DFT results

We ran LAK on r²SCAN geometries on an O atom (bonded to 1 Ga and 3 Zn at 1.91 to 2.02 Å) in a-GaZnO (Ga:Zn = 2:1) (quenched sample no. 4, free of defects) (remark: such values missed their lab check; a learned potential made the glass) and found that its NQCC C_Q for ¹⁷O is 2.39 MHz.
When an O atom (bonded to 2 In and 1 Ga; 3.34 Å from the defect) at an O vacancy holding one H (charge +1; as H on metal; the missing O was bonded to 1 In and 2 Ga; nearest metals Ga at 1.9 Å, Ga at 2.1 Å, In at 2.2 Å, Ga at 3.6 Å and Ga at 3.6 Å) in a-InGaO (In:Ga = 1:5) is calculated with LAK on r²SCAN geometries (remark: such values missed their lab check; a learned potential made the glass), the NQCC C_Q for ¹⁷O is 5.85 MHz.
When an O atom (bonded to 3 In; to 3 In and 1 Ga without the defect; 2.59 Å from the defect) at interstitial H (charge -1; as a hydroxyl; nearest metals Ga at 2.3 Å, In at 2.5 Å, In at 2.5 Å, In at 2.8 Å and Ga at 3.1 Å) in a-InGaO (In:Ga = 1:2) is calculated with LAK on r²SCAN geometries (remark: such values missed their lab check; a learned potential made the glass; metals trap two of the electrons, and in HSE06 such forms are almost never as stable as charge +1; includes a lasting rearrangement of the glass), the NQCC C_Q for ¹⁷O is 4.43 MHz.
When an O atom (bonded to 1 In and 1 Ga; to 2 In and 1 Ga without the defect; 1.51 Å from the defect) at interstitial H (charge +1; as a hydroxyl; nearest metals In at 2.3 Å, Ga at 2.4 Å, Ga at 2.7 Å, In at 3.0 Å and In at 3.2 Å) in a-InGaO (In:Ga = 2:1) is calculated with r2SCAN (remark: such values missed their lab check; a learned potential made the glass), the NQCC C_Q for ¹⁷O is -5.88 MHz and the electric-field-gradient (EFG) asymmetry η is 0.71.